Simulation summary

According to DFT-r2SCAN, Au4Ga(110) [Cmmm] (top layer Au, then Au and Ga) has a tensile surface stress averaged over directions of 1.2 N/m.